KAlSTe in Pmm2, No. 25, at 4.5 GPa by GGA-PBEsol -> atomic volume 28.2 A^3/atom
CoTe₂ in P6₃/mmc, No. 194 by rev-vdW-DF2 -> N(EF) 0.687 states/eV per atom
PdNiSn₂ in P2₁/m, No. 11 by PET-OMat-S (machine-learned potential) -> compression modulus 88 GPa
NaFeAs in P4/nmm, No. 129, +2% uniaxial strain along [001] by DFT-LDA (remark: doubtful) -> electronic density of states near the Fermi level (within about 0.2 eV) 0.516 states/eV per atom
Hf₃ZrO₈ in Amm2, No. 38, +0.8% uniaxial strain along [100] by GGA-PBE (remark: doubtful) -> directionally averaged hole effective mass (harmonic mean) 1.181 m_e
InSbNAs in P3m1 by DFT-LDA (remark: doubtful) -> electronic density of states near the Fermi level (within about 0.2 eV) 0.061 states/eV per atom
Ga₂Al₂BP₅ in R3m, No. 160, -3% uniaxial strain along [11-20] by PET-OMat-S+D3(BJ) (machine-learned potential) -> atomic volume 18.1 A^3/atom
westerveldite (FeAs), +2.4% shear strain between [001] and [100] by GGA-PBE (remark: doubtful) -> electronic density of states near the Fermi level (within about 0.2 eV) 0.290 states/eV per atom
Sc₄YN₅ in R3̄m, No. 166 by GGA-PBE (remark: doubtful: it includes the strain energy of another functional's geometry) -> ΔHf -1.91 eV/atom
rhombohedral BiFeO3 in R3c, +2.4% biaxial strain in the (0001) plane by GGA-PBEsol -> lattice strain perpendicular to the (0001) planes -1.889 %
IrNi in Cmmm by r2SCAN meta-GGA -> calculated electronic band gap 0.00 eV
LaInOTe in R3m by GGA-PBEsol -> density 6.457 g/cc, mean nearest-neighbour (NN) spacing 2.631 Å, cell length a 4.030 Å, lattice parameter c 21.79 Å, O-site bond length averaged over the 3 nearest neighbours 2.332 Å